{"formula": "Zr (0001)/TiSi (001)", "xc": "r²SCAN+rVV10", "separation between the metal and substrate slabs [Å]": 1.81}
{"formula": "Ta (110)/Pt2Si (101)", "xc": "r²SCAN+rVV10", "separation between the metal and substrate slabs [Å]": 2.14}
{"formula": "Cu (001)/rutile-structured GeO2 (100)", "xc": "r²SCAN+rVV10", "separation between the metal and substrate slabs [Å]": 1.76}
{"formula": "CuAu(101) on PbO(001) (litharge structure)", "xc": "r²SCAN+rVV10", "separation between the metal and substrate slabs [Å]": 2.71}
{"formula": "Sb (0001)/LaInO3 (010)", "xc": "r²SCAN+rVV10", "separation between the metal and substrate slabs [Å]": 1.54}
{"formula": "Ta(110) on Mg-ended KMgF3(001) (cubic perovskite structure)", "xc": "r²SCAN+rVV10", "separation between the metal and substrate slabs [Å]": 2.35}
{"formula": "Cr (110)/MoO3 (100)", "xc": "r²SCAN+rVV10", "separation between the metal and substrate slabs [Å]": 1.21}
{"formula": "CoAl (110)/Sr-terminated SrZrO3 (101)", "xc": "r²SCAN+rVV10", "separation between the metal and substrate slabs [Å]": 2.36}
{"formula": "RuAl (110)/RuB2 (210)", "xc": "r²SCAN+rVV10", "separation between the metal and substrate slabs [Å]": 1.30}
{"formula": "RuAl (110)/C54-structured TiSi2 (111)", "xc": "r²SCAN+rVV10", "separation between the metal and substrate slabs [Å]": 1.64}
{"formula": "Rh (111)/Ti-terminated Ti2SC (0001)", "xc": "r²SCAN+rVV10", "separation between the metal and substrate slabs [Å]": 2.18}
{"formula": "Ni (111)/rutile-structured TiO2 (110)", "xc": "r²SCAN+rVV10", "separation between the metal and substrate slabs [Å]": 1.68}
{"formula": "Fe(110) on SrO-ended SrTiO3(001) (cubic perovskite structure)", "xc": "r²SCAN+rVV10", "separation between the metal and substrate slabs [Å]": 2.38}
{"formula": "Au (001)/BP (110)", "xc": "r²SCAN+rVV10", "separation between the metal and substrate slabs [Å]": 1.96}
{"formula": "Cu3Au (111)/BaF2 (110)", "xc": "r²SCAN+rVV10", "separation between the metal and substrate slabs [Å]": 2.61}
{"formula": "CoAl (110)/Si2N2O (110)", "xc": "r²SCAN+rVV10", "separation between the metal and substrate slabs [Å]": 1.85}
{"formula": "Os (0001)/CeO2 (111)", "xc": "r²SCAN+rVV10", "separation between the metal and substrate slabs [Å]": 1.97}
{"formula": "Au (111)/MgGa2O4 (001)", "xc": "r²SCAN+rVV10", "separation between the metal and substrate slabs [Å]": 2.61}
{"formula": "Sc(0001) on WSi2(001) (molybdenum disilicide structure)", "xc": "r²SCAN+rVV10", "separation between the metal and substrate slabs [Å]": 1.90}
{"formula": "CuAu(101) on TeO2(100) (paratellurite structure)", "xc": "r²SCAN+rVV10", "separation between the metal and substrate slabs [Å]": 2.52}
{"formula": "Ga (010)/diamond-structured C (111)", "xc": "r²SCAN+rVV10", "separation between the metal and substrate slabs [Å]": 1.94}
{"formula": "Sn (100)/ZrO2-terminated BaZrO3 (001)", "xc": "r²SCAN+rVV10", "separation between the metal and substrate slabs [Å]": 2.56}
{"formula": "Ta (110)/tetragonal zirconia-structured ZrO2 (001)", "xc": "r²SCAN+rVV10", "separation between the metal and substrate slabs [Å]": 1.35}
{"formula": "Au (001)/CaWO4 (001)", "xc": "r²SCAN+rVV10", "separation between the metal and substrate slabs [Å]": 2.55}